## ZrPd2Cu (Pmmn), (100) surface, 6.8 Å film
hybrid DFT (HSE06) results
calculated band-gap energy: 0.00 eV

## MgHg2SSe2 (Cmc21, #36)
HSE12s results
calculated band-gap energy: 1.35 eV

## Ti6Ga2O(111) surface (Fm-3m, #225), 18.5 Å thick
hybrid DFT (HSE06) results
calculated band-gap energy: 0.00 eV

## 1T-TiSSe (P3m1)
DFT (r2SCAN) results
calculated band-gap energy: 0.00 eV